Computed values

When Sc3TiRh4AsTe3 (Pm) is calculated with Meep, on r2SCAN, the wire-grid extinction ratio at 365 nm is 27.5 dB and the wire-grid transmittance at 365 nm is 65 %.
We ran Meep, on r2SCAN with the gap of HSE06 on Sr3Mg2CdZn3Sb6 (No. 157) (gap: HSE06, wavelength: 365, period: 100, width: 27, height: 150) and found that its wire-grid extinction ratio at 365 nm is 56.9 dB and its wire-grid transmittance at 365 nm is 65 %.
When RhSeBr (No. 160) is calculated with Meep, on r2SCAN with the gap of HSE06, the wire-grid extinction ratio at 365 nm is 35.0 dB and the wire-grid transmittance at 365 nm is 63 %.
We ran Meep, on r2SCAN on TiWSi4 (No. 123) and found that its wire-grid extinction ratio at 365 nm is 45.1 dB and its wire-grid transmittance at 365 nm is 61 %.
When NaPb2LaSnSe5 (No. 1) is calculated with Meep, on r2SCAN with the gap of HSE06, the wire-grid extinction ratio at 365 nm is 46.5 dB and the wire-grid transmittance at 365 nm is 59 %.
When Zr4TiN5 (No. 87) is calculated with Meep, on r2SCAN, the wire-grid extinction ratio at 365 nm is 3.0 dB and the wire-grid transmittance at 365 nm is 56 %.
When Os3O8 (No. 65) (gap: HSE06, wavelength: 365, period: 100, width: 30, height: 150) is calculated with Meep, on r2SCAN, the wire-grid extinction ratio at 365 nm is 12.6 dB and the wire-grid transmittance at 365 nm is 66 %.
When MgNbVIr3Sb3 (No. 8) is calculated with Meep, on r2SCAN with the gap of HSE06, the wire-grid extinction ratio at 365 nm is 61.8 dB and the wire-grid transmittance at 365 nm is 57 %.
We ran Meep, on r2SCAN on Ni5Te4 (No. 87) and found that its wire-grid extinction ratio at 365 nm is 17.1 dB and its wire-grid transmittance at 365 nm is 63 %.
We ran Meep, on r2SCAN with the gap of HSE06 on CoRuBe8AlSi (No. 160) and found that its wire-grid extinction ratio at 365 nm is 47.7 dB and its wire-grid transmittance at 365 nm is 59 %.
We ran Meep, on r2SCAN with the gap of HSE06 on RhVO4 (P43) (gap: HSE06, wavelength: 365, period: 100, width: 30, height: 150) and found that its wire-grid extinction ratio at 365 nm is 29.4 dB and its wire-grid transmittance at 365 nm is 65 %.
When Sc3Ni2AuSiSb2 (No. 156) is calculated with Meep, on r2SCAN with the gap of HSE06, the wire-grid extinction ratio at 365 nm is 39.7 dB and the wire-grid transmittance at 365 nm is 62 %.
We ran Meep, on r2SCAN on Tm6TaO12 (No. 148) and found that its wire-grid extinction ratio at 365 nm is 0.2 dB and its wire-grid transmittance at 365 nm is 96 %.
When RhAsSe (No. 31) is calculated with Meep, on r2SCAN+rVV10, the wire-grid extinction ratio at 365 nm is 43.6 dB and the wire-grid transmittance at 365 nm is 62 %.
When FePd15O16 (Fmmm) (gap: HSE06, wavelength: 365, period: 100, width: 30, height: 150) is calculated with Meep, on r2SCAN+U, the wire-grid extinction ratio at 365 nm is 20.0 dB and the wire-grid transmittance at 365 nm is 65 %.
We ran Meep, on r2SCAN with the gap of HSE06 on TiNb3O6 (R-3) and found that its wire-grid extinction ratio at 365 nm is 20.1 dB and its wire-grid transmittance at 365 nm is 70 %.
When CoTe3 (No. 58) is calculated with Meep, on r2SCAN+rVV10, the wire-grid extinction ratio at 365 nm is 35.1 dB and the wire-grid transmittance at 365 nm is 66 %.
We ran Meep, on r2SCAN with the gap of HSE06 on Bi2SnS4 (No. 62) and found that its wire-grid extinction ratio at 365 nm is 55.4 dB and its wire-grid transmittance at 365 nm is 57 %.
When TaGaSi (No. 63) (gap: HSE06, wavelength: 365, period: 100, width: 30, height: 150) is calculated with an index that was given by hand (remark: with an index that was given by hand), the wire-grid extinction ratio at 365 nm is 61.3 dB, the wire-grid transmittance at 365 nm is 58 %, the film's refractive index n at 365 nm is 4.01 and the film's extinction coefficient k at 365 nm is 2.56.
When TaGeSb (P4/nmm) (gap: HSE06, wavelength: 365, period: 100, width: 30, height: 150) is calculated with Meep, on PBEsol, the wire-grid extinction ratio at 365 nm is 49.3 dB and the wire-grid transmittance at 365 nm is 59 %.
When Hf2Pt2InSb (No. 122) is calculated with Meep, on r2SCAN+rVV10 with the gap of HSE06, the wire-grid extinction ratio at 365 nm is 50.1 dB and the wire-grid transmittance at 365 nm is 59 %.
When Cr2Nb8Mo4O7 (P4/mmm) is calculated with Meep, on r2SCAN, the wire-grid extinction ratio at 365 nm is 34.7 dB and the wire-grid transmittance at 365 nm is 65 %.
When Li4In7AlGe4Sb4 (No. 160) (gap: HSE06, wavelength: 365, period: 100, width: 30, height: 200) is calculated with Meep, on r2SCAN+rVV10 with the gap of HSE06 (remark: a lower bound), the wire-grid extinction ratio at 365 nm is 66.9 dB.
We ran Meep, on r2SCAN on Hf4Ru7As6 (No. 11) and found that its wire-grid extinction ratio at 365 nm is 35.5 dB and its wire-grid transmittance at 365 nm is 64 %.